Calculated properties

The reaction O-[C4H12NSi]* + Ru(EtCp)2 → O-Ru(EtCp)* + [C4H12NSi]EtCp (Ru(EtCp)2 = bis(ethylcyclopentadienyl)ruthenium) at a full inhibitor layer of bis(dimethylamino)dimethylsilane (bound by SiMe2(NMe2)2 + H* → SiC4H12N* + C2H7N; 2.1 per nm²), less one molecule per cell, on amorphous SiO2 with 4.1 OH per nm² (1.45 nm² cell, gas at 10 Pa) was studied in transition-state theory on r2SCAN+rVV10 (remark: not checked against measurements; a higher saddle may lie on the way; an unconfirmed saddle; one patch of a glass that a learned potential made; the reference layer relaxed to a lower form; the slab has a lower form; with estimated vibrations), where its log10 of the net rate per site in s⁻¹ at 150 °C, ignoring competing reactions equals -40.4, its log10 of the net rate per site in s⁻¹ at 250 °C, ignoring competing reactions equals -33.4 and its log10 of the net rate per site in s⁻¹ at 350 °C, ignoring competing reactions equals -28.5.